| formula | space group | theory | remark | E<sub>f</sub> [eV per atom] | measured |
|---|---|---|---|---|---|
| LiAgGa<sub>2</sub>Se<sub>4</sub> | I-4, no. 82 | r²SCAN+SOC | - | -0.80 | - |
| ZnMoO4 | I41/a | SCAN | doubtful: it includes the strain energy of another functional's geometry | -1.95 | ZnMoO4 (P-1): formation enthalpy = -1139.7 kJ/mol, or -1.9687 eV/atom |